First-principles data

Crystal, Space group, Case, Functional, Remark, Result
Ni3Si, Pm-3m, interstitial N next to a vacancy of Ni, r²SCAN, not checked against measurements, "relative formation energy of N (most stable site = 0) under extreme Ni-rich conditions, at which a native defect forms at no energy cost 0.84 eV; relative formation energy of N (most stable site = 0) under extreme Si-rich conditions, at which a native defect forms at no energy cost 0.32 eV; relative formation energy of N (most stable site = 0) at chemical potentials midway between the two limits 0.58 eV"
lead(II) zirconate, #55, substitutional Ru impurity at the Zr site, r²SCAN, this charge state isn't settled, "shortest Ru–O separation, defect charge -4 2.00 Å; Ru displacement from the ideal lattice site, charge state -4 0.95 Å"
gaseous BPhCl2, -, name: dichloro(phenyl)borane, binary-encounter-Bethe (BEB) theory on Hartree-Fock orbitals with an ωB97M-V threshold, not checked against measurements, total electron-impact ionization cross section at 70 eV 19.5 Å²; total electron-impact ionization cross section at 100 eV 18.9 Å²; total electron-impact ionization cross section at 200 eV 14.9 Å²; total electron-impact ionization cross section at 500 eV 8.70 Å²; total electron-impact ionization cross section at 1000 eV 5.26 Å²
a 6-atom Rh cluster on bare α-MoO3(010), -, "lowest form found, unreacted with the surface", GGA-PBEsol, the same calculation in r2SCAN+rVV10 missed its lab check; includes a change of depth between the clusters, "fragmentation energy, N → 4 + 2 atoms, both fragments adsorbed 0.42 eV"
HfZrO4, Pc, "La on Zr's site next to Y on Hf's site, an ordered alloy, in its lowest form at each charge", HSE, not checked against measurements, "relaxation volume in charge state 0 20.9 Å^3; rate of change of formation energy with (001) in-plane biaxial tensile strain at charge 0 -314 meV/%; formation energy change per unit tensile strain under [100] uniaxial stress, defect charge 0 -99 meV/%"
"amorphous mixed oxide of indium, gallium and zinc in the atomic proportions 1:1:2", -, "O atom (bonded to 2 In and 2 Zn; 3.69 Å from the defect) at an O vacancy with one H 2.1 Å away (charge -1; as H on metal; the missing O was bonded to 2 Ga and 1 Zn; the metals nearest to the vacant site are Ga at 1.4 Å, Ga at 1.4 Å, Zn at 2.1 Å, In at 3.1 Å and Zn at 3.1 Å)", r²SCAN, "not checked against measurements; a learned potential made the glass; metals trap two of the electrons, and in HSE06 such forms are almost never as stable as charge +1; without the cell's charged background, about 0.2 eV higher per unit of positive charge; with the core hole its sign may differ", "O 1s binding energy shift without final-state effects, relative to the O average in the defect-free film -0.22 eV; change in the atom's initial-state O 1s binding energy on introducing the defect -0.11 eV"
a-InZnO (In:Zn = 5:1), -, "O atom (neighbours Zn at 1.93 Å (which has 5 O), In at 2.10 Å (5 O), In at 2.14 Å (6 O)), pristine, quenched model 3, 1 eV broadening, energies calibrated against the measured ZnO peak", r2SCAN with a full core hole, such values missed their lab check; a learned potential made the glass, O K-edge onset energy (σ = 0.25 Mb) 531.11 eV; absorption-weighted mean photon energy ⟨E⟩ at the O K edge from 528 to 548 eV 538.61 eV; location of the 1st of 2 maxima in the O K-edge absorption cross-section 535.7 eV; O K-edge absorption peak energy (2nd of 2 peaks) 546.2 eV
surface-hydroxylated m-HfO2(001) (7.6 OH_br/nm²), -, "Hf atom (in C2H6HfN; bonded to N, and to 4 O of the surface) of the adsorbed product of the step O-H* + (O)2Hf(NMe2)2* → (O)3Hf(NMe2)* + HNMe2 (earlier: Hf(NMe2)4 binds at O-H and loses NMe2 as HNMe2, then the grafted group loses NMe2 as HNMe2 to another O-H), coverage = 0.95/nm2", HSE06 ΔSCF on r2SCAN+rVV10 geometries, not checked against measurements; the product may have lower forms; less sure for a transition metal in a compound, ΔBE(Hf 4f7/2) vs. Hf bound to 4 N in Hf(NMe2)4(g) 0.23 eV
wurtzite cadmium monosulfide, -, substitutional Bi impurity at the Cd site, HSE06 + a hydrogenic model with r2SCAN's band mass, "spin-orbit coupling matters here, and is left out", transition level ε(+/0) measured from the VBM 2.20 eV; transition level ε(+/0) measured down from the CBM 0.03 eV
beta-gallium sesquioxide, #12, "substitutional K impurity at the Ga site, Wyckoff position 4i, 6-fold coordinated by O, average bond length 2.00 Å", DD-RSH-CAM, the host's gap may be too wide, transition level ε(0/−) measured from the VBM 2.61 eV; transition level ε(0/−) measured down from the CBM 3.11 eV
Ti2CN, #141, "O_{i} migration, O sitting on an N site, N displaced, slowest direction, in-plane (001)", RPBE + harmonic transition-state theory on rescaled r2SCAN geometries and vibrations, "not checked against measurements; the lowest interstitial has a host atom off its site, which may take a high barrier to reach; in the undisturbed crystal it would dissolve less, bind to vacancies much more strongly and perhaps move faster; most of the impurity would be trapped at vacancies, so a measured diffusivity would be lower; reaching this path from the most stable site may cost more", "log10 of the diffusion coefficient in m²/s at 100 °C -34.1; log10 of the diffusion coefficient in m²/s at 400 °C -22.3; log10 of the diffusion coefficient in m²/s at 800 °C -16.9; activation energy for diffusion from the Arrhenius slope at 400 °C 1.94 eV; log10 D_0 (D_0 in m²/s, T = 400 °C) -7.8"
SiCl3F on Co/Si-terminated CoSi2(110), -, -, detailed balance with unit sticking on r2SCAN+rVV10//rev-vdW-DF2, the same calculation in rev-vdW-DF2 missed its lab check on binding energies, log10 of the desorption rate constant in s⁻¹ at 200 °C 11.5; log10 of the desorption rate constant in s⁻¹ at 300 °C 12.2; log10 of the desorption rate constant in s⁻¹ at 400 °C 12.7
hydrogen-terminated silicon (100) in the 2×1 reconstruction (one H at each end of every dimer), -, "one impact of a neutral 50 eV Ar atom, impact at θ_i = 55°, aimed 1.74 Å off H lying 1.4 Å above the top and 0.54 Å off H lying 1.4 Å above the top, slab held at 0 K, depths counted downward from the highest host atom, negative above it", r2SCAN molecular dynamics, "one trajectory, not a mean", kinetic energy of the substrate at t = 0.8 fs 0.00 eV; kinetic energy of the substrate at t = 5 fs 0.00 eV; kinetic energy of the substrate at t = 9.2 fs 0.01 eV; kinetic energy of the substrate at t = 13.4 fs 0.07 eV; kinetic energy of the substrate at t = 17.6 fs 0.25 eV; kinetic energy of the substrate at t = 21.9 fs 0.34 eV
one O atom on free-standing monolayer 1H-MoS2 with a double S vacancy spanning both faces at minimum separation, -, -, rev-vdW-DF2 on r2SCAN+rVV10 geometries, "r2SCAN+rVV10 missed the one such barrier measured; bonds of the sheet break open; only between two bound sites, not for getting free; assumes that the spin changes freely; leaving the opening costs more; partly strain, at r2SCAN+rVV10's lattice constant", activation energy for crossing the sheet from the site where it lands 1.37 eV
4H-carborundum, -, "pair made of a substitutional Mg impurity at the Si site and a substitutional P impurity at the Si site, 4H polytype, charge 0, spin 1/2, on the quasi-cubic site of Si and the quasi-cubic site of Si, about C1 symmetry, nucleus: Si with 4 C at 1.87 to 1.89 Å, 1.87 Å from the atom with the most spin", r2SCAN on HSE06 geometries, -, Voronoi spin population of the atom 0.004 electrons
bare β-Si3N4 (10-10) surface, -, "C atom (in CH3; bonded to 3 H, and to Si of the surface; one of 2 alike) of reacted InMe3 (split into CH3In (on N) and 2 × CH3 (on Si)), coverage = 0.76/nm2", PBEsol ΔSCF on r2SCAN+rVV10 geometries, not checked against measurements; other products may be lower, C 1s CLS (ref.: C bonded to 3 H and In in InMe3 gas) 0.90 eV